Calculated properties

Calculations on cubic cadmium telluride (CdTe) (I-43d) with r²SCAN+rVV10 yield a hydrogenic donor ionization energy ED of 5.3 meV, an orbit radius of a donor electron in the hydrogenic model of 97.4 angstrom and a total (electronic + ionic) dielectric constant ε0 for screening of a point charge of 13.9. With r²SCAN+rVV10, we obtain for orthorhombic Zn5In4As4Te5 (Imm2) a hydrogenic donor ionization energy ED of 6.1 meV and an orbit radius of a donor electron in the hydrogenic model of 95.4 angstrom. With r²SCAN+rVV10, we obtain for orthorhombic Ca3GeSe2S2 (Cmc21) a hydrogenic donor ionization energy ED of 24.3 meV, an orbit radius of a donor electron in the hydrogenic model of 19.6 angstrom and a total (electronic + ionic) dielectric constant ε0 for screening of a point charge of 14.7. With r2SCAN, we obtain for monoclinic Mg3ZnIn8S16 (P2/m) a hydrogenic donor ionization energy ED of 13.1 meV, an orbit radius of a donor electron in the hydrogenic model of 41.2 angstrom and a total (electronic + ionic) dielectric constant ε0 for screening of a point charge of 13.3. With r²SCAN+rVV10, we obtain for trigonal SrMgTe2 (P-3m1) a hydrogenic donor ionization energy ED of 44.8 meV, an orbit radius of a donor electron in the hydrogenic model of 11.0 angstrom and a total (electronic + ionic) dielectric constant ε0 for screening of a point charge of 14.1. Calculations on minium (lead(II,IV) oxide) with r2SCAN yield a hydrogenic donor ionization energy ED of 28.5 meV, an orbit radius of a donor electron in the hydrogenic model of 16.3 angstrom and a total (electronic + ionic) dielectric constant ε0 for screening of a point charge of 15.6. Calculations on SrPb6Cu2S8 (C222) with r2SCAN yield a hydrogenic donor ionization energy ED of 0.3 meV, an orbit radius of a donor electron in the hydrogenic model of 258.8 angstrom and a total (electronic + ionic) dielectric constant ε0 for screening of a point charge of 112.1. Calculations on α-Al4SiC4 with r2SCAN yield a hydrogenic donor ionization energy ED of 25.7 meV, an orbit radius of a donor electron in the hydrogenic model of 19.3 angstrom and a total (electronic + ionic) dielectric constant ε0 for screening of a point charge of 14.4.